Computed values

A freestanding sheet of ZrHfSe₂Te₂ was studied in HSEsol (remark: doubtful: the step to a band edge, which was taken from another method's bands, may not hold here), where its ionization potential equals 5.0 eV.